## Cu₂TeBr₆ (R3̄, No. 148), nanosheet, 1 layer
HISS results
VBM depth below vacuum: 7.15 eV

## PrCrO₄ (praseodymium chromate(V)) (I4₁/amd, No. 141), (100) surface, 3.6 Å film
DFT-r2SCAN results
VBM depth below vacuum: 4.58 eV

## FrAlPo₂(100) surface (C2/c, No. 15), 11.2 Å film
DFT-r2SCAN results
VBM depth below vacuum: 4.33 eV

## BaNb₂O₆ (barium metaniobate) (C2/m, No. 12), (010) surface, 7.8 Å film
DFT-r2SCAN results
VBM depth below vacuum: 6.40 eV